MnFeBr4 in R-3m, neutral H interstitial, supercell size: 24 atoms / rVV10 (remark: doubtful: the cell, or its vacuum, may be too small for this result) / average DOS within approximately ±0.4 eV of the Fermi level 0.297 states/eV per atom
Mn4LiCo7Si4 in Amm2, dopant pair: middle / r²SCAN / average DOS within approximately ±0.4 eV of the Fermi level 0.403 states/eV per atom / near-E_F spin polarization 45.24 % / net magnetic moment of the simulation cell (spin only) 36.05 μ_B / largest atomic spin magnetic moment 3.251 μ_B / pair interaction energy (negative = attractive) -0.071 eV
Ta4CoP in I422, neutral Ta-on-Co antisite defect, supercell size: 24 atoms / LDA / average DOS within approximately ±0.4 eV of the Fermi level 0.719 states/eV per atom
VHf2TaC4 in R-3m / HSE06 / average DOS within approximately ±0.4 eV of the Fermi level 0.252 states/eV per atom
TaV2Ga in P4/mmm / GGA-PBEsol / average DOS within approximately ±0.4 eV of the Fermi level 0.833 states/eV per atom
HfIrCu4 in F-43m / PBEsol+SOC / average DOS within approximately ±0.4 eV of the Fermi level 0.610 states/eV per atom
MoIr2Co in I4/mmm / r²SCAN / average DOS within approximately ±0.4 eV of the Fermi level 0.636 states/eV per atom / near-E_F spin polarization -14.54 % / largest atomic spin magnetic moment 1.785 μ_B
BaSr2Ca3 in P4/mmm, neutral Ba vacancy, supercell size: 24 atoms / vdW-DF / average DOS within approximately ±0.4 eV of the Fermi level 1.399 states/eV per atom